Calculated properties

With a collision-limit estimate on CCSD(T)//PBE0-D3(BJ), we obtain for the gas-phase reaction Ti(MeCp)H3 → Ti(MeCp)H2 + H (remark: not checked against measurements) a log10 of an upper bound on the high-pressure rate constant in s⁻¹ (200 °C) of -9.9, a log10 of an upper bound on the high-pressure rate constant in s⁻¹ (300 °C) of -5.1 and a log10 of an upper bound on the high-pressure rate constant in s⁻¹ (400 °C) of -1.7.
Calculations on the P-4m2 phase of Si₃Ge in which arsenic substitutes for 12.5% of the germanium atoms (1.5×10²¹ dopants per cm³) (ordered alloy, neutral dopants in a periodic supercell, undoped r2SCAN lattice parameters, without SOC) with LAK on r2SCAN geometries (remark: not checked against measurements; the sampled k-points may miss some valleys) yield a Fermi level above the conduction band edge (undoped host with as many electrons in jellium) of 0.492 eV.
Calculations on a carbon–gallium defect pair (CSi–GaSi) in α-quartz SiO₂ (No. 154) (q = -1, point group C1) with RPBE at r2SCAN's lattice yield a bond length C-O (the shortest at the defect) of 1.340 Å.
Calculations on an N vacancy in a TaN(001)–a-SiO₂–TaN(001) sandwich containing 4.0 surplus O atoms per nm² (topmost electrode plane facing the oxide at interface 1, 5 Ta ligands, Ns = 8.0×10¹³ cm⁻²) with HSE06 (remark: one site in one model; not checked against measurements) yield a formation energy at the electrode's Fermi level (against N2 molecules) of 2.24 eV.
With r2SCAN+rVV10, we obtain for the reaction Si-N + NH3 → Si-NH2 + H-N of one molecule with one Si-N bond in amorphous Si3N4 (at one 1.65 Å bond picked for a low transition state and for a low product, with the attacked Si bonded to 4 N, and the leaving N to 3 Si at angles of 118° and 132° to the bond) (remark: this method missed its lab check on reaction energies; a learned potential made the glass; the attacked bond doesn't fully break) a reaction energy (from the free gas and the empty glass, negative if favourable) of -0.29 eV.
With r2SCAN with spin–orbit coupling, we obtain for TaMoN (P4/nmm) (remark: not checked against measurements; the lattice has imaginary phonons at 295 K in one or more functionals) a ballistic conductance per area (across the (001) plane) of 0.186 ×10¹⁵ S/m², a ballistic conductance per area (across the (100) plane) of 0.719 ×10¹⁵ S/m², a ballistic conductance per area (across the (110) plane) of 0.617 ×10¹⁵ S/m², a ballistic conductance per area (across the (101) plane) of 0.670 ×10¹⁵ S/m², a ballistic conductance per area (across the (111) plane) of 0.600 ×10¹⁵ S/m² and a ballistic conductance per area (mean over all planes) of 0.544 ×10¹⁵ S/m².
With PBE0-D3(BJ)/SMD//B3LYP-D4, we obtain for the aqueous cleavage of the Si-O bond of Si(OH)3-OAl(OH)3⁻ (a cluster model of a silicate of Al) by F⁻ (microsolvated by 3 extra waters, 1 mol/L etchant, associative route) (remark: this method missed its lab check; the change with temperature is unreliable; continuum solvation is poor at so high a charge; the metal has fewer neighbors than in many solids, so may react far more easily than its film; the metal may hold too few waters; forms with a further bridge, which can be much lower, were left out) a log10 of the Eyring rate per bond in s⁻¹ (80 °C, 1 mol/L of etchant) of -3.6.
Calculations on the reaction benzaldehyde → benzaldehyde* (bound by its C and its O) on a-HfO₂ with a surface OH coverage of 6.7 per nm² (in-plane cell area 1.19 nm²) with r2SCAN+rVV10 (remark: not checked against measurements; one patch of a glass that a learned potential made) yield a reaction energy (from the separated reactants to the adsorbed products) of -0.89 eV.
With ωB97M-V//ωB97X-D3(BJ), we obtain for gaseous SiH3SiH2NCH(CH3)2 (remark: not checked against measurements) an adiabatic ionization energy (the cation is rearranged) of 4.57 eV.
Calculations on the gas-phase reaction TiF4(NMe3) → TiF4 + NMe3 with a collision-limit estimate on CCSD(T)//PBE0-D3(BJ) (remark: not checked against measurements) yield a log10 of an upper bound on the high-pressure rate constant in s⁻¹ (200 °C) of 6.8, a log10 of an upper bound on the high-pressure rate constant in s⁻¹ (300 °C) of 8.8 and a log10 of an upper bound on the high-pressure rate constant in s⁻¹ (400 °C) of 10.2.
Calculations on gaseous GaMe2(acac) (name: (acetylacetonato)dimethylgallium) with ωB97X-D3(BJ) yield a zero-point energy of 5.054 eV.
Calculations on dissociation of adsorbed Ni(NO) into Ni* and NO* on Ni/Si-terminated NiSi(111) with optB88-vdW//rev-vdW-DF2 (remark: this method puts whole depositions too far uphill) yield a reaction energy (each species adsorbed separately) of -0.80 eV.
Calculations on MeSO3H adsorbed on TiN(111), with a full layer of O in the places of the next N, and H on one O in three (1.08 intact molecules per nm²) with r2SCAN+rVV10 (remark: an idealized termination; at best metastable, as a reacted form is lower in r2SCAN+rVV10) yield a shortest hydrogen bond (O-H···O, from the adsorbate's H to the acceptor) of 1.47 Å, a largest change in O-H bond length on adsorption of 0.072 Å and a largest change in S-O bond length on adsorption of -0.046 Å.
Calculations on the third intermediate in the aqueous cleavage of the Si-C bond of Si(OH)F2-CH2SiH3 (a cluster model of SiC or SiCO) by HF2⁻ (3 further explicit waters, etchant at 1 mol/L, associative path; at this point: adduct) with B3LYP-D4/C-PCM yield a Si-C distance (bond to the leaving group) of 1.904 Å.
Calculations on H₂(ads) on Co(0001) with optB88-vdW//rev-vdW-DF2 (remark: the same calculation in rev-vdW-DF2 missed its lab check on binding energies) yield a harmonic free energy of adsorption at 10 Pa (200 °C) of 0.72 eV, a harmonic free energy of adsorption at 10 Pa (300 °C) of 0.91 eV and a harmonic free energy of adsorption at 10 Pa (400 °C) of 1.10 eV.
With optB88-vdW//rev-vdW-DF2, we obtain for NH3 adsorbed on Mo(110) precovered with 1.7 C6H6 per nm² (1.75 nm² cell) (remark: the same calculation in rev-vdW-DF2 missed its lab check on clean surfaces) an adsorption energy (negative if bound) of -0.86 eV.
Calculations on a germanium–vacancy defect pair (GeGa–VGa) in α-GaN (charge -1, spin 1/2, about Cs symmetry, nucleus: Ga with 4 N at 1.92 to 1.97 Å, 1.92 Å from the atom with the most spin) with HSE06 (remark: the isotropic part lacks core polarization) yield a principal ⁶⁹Ga hyperfine value (smallest in size) of -96.0 MHz, a principal ⁶⁹Ga hyperfine value (middle in size) of -99.1 MHz and a principal ⁶⁹Ga hyperfine value (largest in size) of -99.3 MHz.
With transition-state theory on r2SCAN+rVV10, we obtain for the reaction Al-O + CH3OH → Al-OCH3 + H-O of one molecule with one Al-O bond in Al₂O₃ glass (single reaction site picked for a low TS: breaking bond 1.73 Å, first shell of attacked Al 4 O, first shell of leaving O 3 Al, angles to the bond at leaving atom 127° and 134°) (remark: not checked against measurements; a learned potential made the glass; other bonds change too; the search is unsure in glasses with a metal; includes the molecule's move from another atom, where it may react more easily; the attacked bond doesn't fully break; no tunnelling or back reaction) a log10 of the rate constant in s⁻¹ (once the molecule is beside the bond, 400 °C) of 11.4 and a log10 of the rate constant in s⁻¹ (once the molecule is beside the bond, 900 °C) of 12.3.
With RPBE//r2SCAN+rVV10, we obtain for the reaction GeH2* → Ge* + H2(g) (elimination from an adsorbed fragment; the group's H leaves with one of its own H atoms) bridging the two atoms of one dimer (Ge and Ge) on 2×1-reconstructed Si(001) with a single atomic layer of Ge at the surface, otherwise H-saturated (in-plane supercell area 2.36 nm²) (remark: not checked against measurements) a reaction energy (to the separated products) of 0.33 eV.
Calculations on P21/c-phase ZrO₂ with 6.25% of the cation sites taken by La and 3.12% of the anion sites taken by H (zero pressure, one Zr₃₀La₂O₆₂H₂ SQS) with LDA (remark: not checked against measurements) yield a mean optical permittivity of 5.31.
With HSE06 ΔSCF on r2SCAN+rVV10 geometries, we obtain for an I atom (bonded to Si of the surface) of reacted HfI4 (split into ClHfI3 (with Cl from the slab, with no bond to the surface) and I (on Si)) on Cl-terminated Si(100)-(2×1) (one Cl per dimer atom) (adsorption density 0.85 nm⁻²) (remark: not checked against measurements; other products may be lower) a core-level I 3d5/2 binding-energy shift (relative to I bonded to Hf in gaseous HfI4) of -1.29 eV.
Calculations on the reaction HfCp(NMe2)3 → Hf(C5H5)(NMe2)2* + NMe2* (HfCp(NMe2)3 = (cyclopentadienyl)tris(dimethylamido)hafnium) on clean Cu(111) (in-plane cell area 0.88 nm²) with optB88-vdW//r2SCAN+rVV10 (remark: not checked against measurements) yield a reaction energy (from the separated reactants to the adsorbed products) of -0.97 eV.
With optB88-vdW//rev-vdW-DF2, we obtain for Co(tmeda)Cl2 adsorbed on Si-terminated CoSi2(111) (tmeda: tetramethylethylenediamine) (remark: the same calculation in rev-vdW-DF2 missed its lab check on binding energies; some starts fell apart, so it may be short-lived) a harmonic free energy of adsorption at 10 Pa (200 °C) of -0.62 eV, a harmonic free energy of adsorption at 10 Pa (300 °C) of -0.34 eV and a harmonic free energy of adsorption at 10 Pa (400 °C) of -0.07 eV.
With r2SCAN+rVV10//rev-vdW-DF2, we obtain for the reaction Ta((CH3)3CN)(N(CH3)2)3(g) + 4 SiH3Cl(g) → TaSi2(s) + CH3C(CH2)CH3(g) + 2 CH3NCH2(g) + 2 SiCl2(g) + 2 HCN(g) + 19/2 H2(g) (remark: this method missed its lab check, putting depositions too far uphill) an electronic reaction energy of 10.50 eV, a reaction free energy with each gas at 1 bar (200 °C) of 1.80 eV, a reaction free energy with each gas at 1 bar (300 °C) of 0.28 eV and a reaction free energy with each gas at 1 bar (400 °C) of -1.27 eV.